Relaxed structures from a DFT study of P on Te's site next to a vacancy of Zn in ZnTe (F-43m)

They can include metastable forms and reference structures, such as a clean host or a free molecule. Learned potentials proposed many of the starting structures, and made any amorphous part.

A periodic cell (PTe127Zn127, charge -3), relaxed in r2SCAN:
255
Lattice="-12.2286 12.2286 12.2286 12.2286 -12.2286 12.2286 12.2286 12.2286 -12.2286" pbc="T T T"
Zn 12.524 9.414 -9.414
Zn 9.266 12.301 -9.224
Te 7.66 7.654 -7.653
Te 13.743 7.676 -7.676
Te 10.748 10.686 -7.711
Te 7.653 13.753 -7.649
Zn 9.226 9.214 -6.173
Zn 6.134 6.13 -6.13
Zn 12.258 6.146 -6.146
Zn 6.128 12.242 -6.122
Te 7.647 4.59 -4.59
Te 13.758 4.59 -4.59
Te 4.592 7.645 -4.59
Te 10.705 7.651 -4.601
Te 7.658 10.699 -4.602
Te 4.585 13.76 -4.583
Zn 6.105 3.061 -3.061
Zn 12.234 3.061 -3.061
Zn 3.067 6.098 -3.059
Zn 9.181 6.126 -3.073
Zn 15.296 6.109 -3.058
Zn 6.128 9.178 -3.072
Zn 12.24 9.18 -3.081
Zn 3.056 12.234 -3.054
Zn 9.175 12.236 -3.072
Zn 18.378 3.029 -3.029
Zn 6.102 15.302 -3.046
Zn 3.014 18.402 -3.001
Te 7.629 1.525 -1.525
Te 13.76 1.528 -1.528
Te 19.908 1.521 -1.52
Te 4.579 4.575 -1.524
Te 10.698 4.586 -1.53
Te 16.822 4.58 -1.527
Te 1.528 7.629 -1.526
Te 7.645 7.643 -1.531
Te 13.758 7.643 -1.532
Te 4.588 10.698 -1.531
Te 10.702 10.7 -1.535
Te 1.527 13.763 -1.526
Te 7.642 13.759 -1.53
Te 4.577 16.829 -1.523
Te 1.542 19.94 -1.479
Te 1.425 1.413 -1.413
Zn 3.004 2.961 -0.073
Zn 6.043 0.004 -0.004
Zn 12.226 0 0
Zn 18.394 -0.005 0.005
Zn 9.156 3.053 -0.007
Zn 15.298 3.052 0.007
Zn 0.004 6.062 0.005
Zn 6.106 6.099 -0.013
Zn 12.229 6.115 -0.002
Zn 3.056 9.159 -0.005
Zn 9.174 9.172 -0.005
Zn -0.001 12.231 0
Zn 6.113 12.231 0.001
Zn 3.048 15.31 0.012
P 1.416 -1.417 1.417
Te -1.414 1.413 1.426
Te 7.617 -1.528 1.528
Te 13.761 -1.528 1.528
Te 19.912 -1.524 1.525
Te 4.517 1.479 1.543
Te 10.693 1.526 1.528
Te 16.827 1.526 1.529
Te 1.524 4.544 1.525
Te 7.626 4.57 1.53
Te 13.758 4.585 1.53
Te -1.527 7.629 1.529
Te 4.581 7.632 1.528
Te 10.697 7.639 1.531
Te 1.527 10.696 1.528
Te 7.643 10.698 1.53
Te -1.527 13.763 1.528
Te 4.584 13.761 1.53
Te 1.527 16.839 1.528
Te -1.48 19.94 1.543
Zn 2.813 -0.297 2.814
Zn 18.383 -3.032 3.032
Zn 9.147 -0.012 3.049
Zn -0.074 2.961 3.005
Zn 6.054 3.001 3.014
Zn 3.031 6.074 3.032
Zn 0.011 15.31 3.049
Zn -3.002 18.402 3.014
Zn 6.073 -3.068 3.068
Zn 12.228 -3.057 3.057
Zn 15.298 0.005 3.057
Zn 12.223 3.054 3.057
Zn 18.358 3.06 3.068
Zn -3.06 6.098 3.068
Zn 9.156 6.1 3.051
Zn 15.281 6.12 3.069
Zn -0.006 9.159 3.057
Zn 6.108 9.16 3.053
Zn 12.222 9.172 3.07
Zn -3.055 12.234 3.057
Zn 3.056 12.228 3.057
Zn 9.175 12.222 3.071
Zn 6.119 15.287 3.069
Zn 3.067 18.384 3.068
Te 1.542 1.479 4.518
Te 7.643 -4.589 4.589
Te 13.759 -4.585 4.585
Te 4.552 -1.515 4.553
Te 10.696 -1.53 4.585
Te 16.824 -1.528 4.582
Te 7.627 1.523 4.578
Te 13.759 1.531 4.589
Te -1.525 4.575 4.58
Te 4.574 4.568 4.575
Te 10.696 4.583 4.586
Te 16.812 4.59 4.593
Te -4.59 7.645 4.593
Te 1.527 7.632 4.582
Te 7.638 7.636 4.584
Te 13.755 7.647 4.597
Te -1.532 10.698 4.589
Te 4.584 10.697 4.585
Te 10.702 10.7 4.6
Te -4.584 13.76 4.586
Te 1.529 13.761 4.585
Te 7.648 13.755 4.594
Te -1.524 16.829 4.578
Te 4.588 16.814 4.589
Zn -0.005 0.004 6.044
Zn 6.124 -6.125 6.125
Zn 12.241 -6.125 6.125
Zn 3.067 -3.068 6.074
Zn 9.17 -3.069 6.12
Zn 15.297 -3.053 6.109
Zn 6.082 -0.031 6.082
Zn 12.225 -0.001 6.114
Zn 3.014 3.001 6.055
Zn 9.155 3.046 6.103
Zn -3.062 3.061 6.106
Zn 15.278 3.072 6.129
Zn -6.131 6.13 6.135
Zn -0.014 6.099 6.107
Zn 6.098 6.094 6.099
Zn 12.214 6.122 6.129
Zn -3.073 9.178 6.129
Zn 3.052 9.16 6.109
Zn 9.168 9.161 6.13
Zn -6.123 12.242 6.129
Zn 0 12.231 6.114
Zn 6.124 12.216 6.125
Zn -3.047 15.302 6.103
Zn 3.068 15.287 6.12
Te 13.757 -7.648 7.648
Te 4.588 -4.589 7.644
Te 10.701 -4.594 7.649
Te 1.528 -1.528 7.618
Te 7.638 -1.53 7.639
Te 13.758 -1.53 7.644
Te -1.526 1.525 7.63
Te 4.577 1.523 7.628
Te 10.697 1.53 7.643
Te -4.591 4.59 7.648
Te 1.529 4.57 7.627
Te 7.637 4.581 7.638
Te -1.532 7.643 7.646
Te 4.583 7.636 7.639
Te 1.529 10.698 7.644
Te 7.647 10.699 7.648
Te -1.531 13.759 7.643
Te 4.593 13.755 7.649
Te 7.652 -7.653 7.653
Te 13.758 4.602 7.659
Te 10.704 7.649 7.654
Te -7.654 7.654 7.661
Te -4.603 10.699 7.659
Te -7.65 13.753 7.654
Zn 3.048 -0.012 9.148
Zn 12.332 -9.25 9.25
Zn 9.199 -6.15 9.2
Zn 6.119 -3.069 9.171
Zn 12.235 -3.071 9.176
Zn 9.167 -0.006 9.168
Zn 6.102 3.046 9.156
Zn -0.008 3.053 9.157
Zn 12.22 3.072 9.176
Zn -3.074 6.126 9.182
Zn 3.05 6.099 9.157
Zn 9.167 6.123 9.168
Zn -6.174 9.214 9.227
Zn -0.006 9.172 9.174
Zn 6.129 9.161 9.169
Zn 9.249 12.124 9.25
Zn -3.073 12.236 9.176
Zn 3.07 12.222 9.176
Zn 12.155 9.224 9.267
Zn -9.225 12.301 9.267
Te 10.707 -7.681 10.708
Te 7.648 -4.594 10.702
Te 4.584 -1.53 10.697
Te 10.7 -1.533 10.701
Te 1.528 1.526 10.694
Te 7.642 1.53 10.698
Te -1.531 4.586 10.699
Te 4.585 4.583 10.697
Te 10.703 4.599 10.704
Te 1.53 7.639 10.697
Te 7.653 7.649 10.705
Te -4.601 7.651 10.706
Te -7.712 10.686 10.749
Te -1.535 10.7 10.703
Te 4.599 10.7 10.703
Te 10.815 10.803 10.816
Zn 6.124 -6.125 12.241
Zn 3.056 -3.057 12.229
Zn 9.175 -3.071 12.236
Zn -0.001 0 12.227
Zn 6.113 -0.001 12.226
Zn -3.062 3.061 12.235
Zn 3.056 3.054 12.224
Zn 9.175 3.072 12.221
Zn -0.003 6.115 12.23
Zn 6.128 6.122 12.215
Zn 12.223 6.185 12.224
Zn -3.082 9.18 12.24
Zn 3.069 9.172 12.223
Zn 9.267 9.224 12.156
Zn 9.249 -9.25 12.333
Zn -6.147 6.146 12.259
Zn -9.415 9.414 12.525
Te -7.676 7.676 13.743
Te 7.647 -7.648 13.758
Te 4.584 -4.585 13.76
Te 1.527 -1.528 13.762
Te 7.643 -1.53 13.759
Te -1.529 1.528 13.761
Te 4.588 1.531 13.76
Te -4.591 4.59 13.758
Te 1.529 4.585 13.759
Te 7.658 4.602 13.758
Te -1.533 7.643 13.758
Te 4.596 7.647 13.756
Zn 6.108 -3.053 15.298
Zn 3.056 0.005 15.299
Zn 0.006 3.053 15.299
Zn 6.128 3.072 15.279
Zn -3.059 6.109 15.297
Zn 3.068 6.12 15.282
Te 4.581 -1.528 16.825
Te 1.528 1.526 16.828
Te -1.527 4.58 16.823
Te 4.592 4.59 16.813
Zn 3.031 -3.032 18.384
Zn 0.004 -0.005 18.395
Zn -3.03 3.029 18.379
Zn 3.067 3.06 18.359
Te 1.524 -1.524 19.913
Te -1.521 1.521 19.909
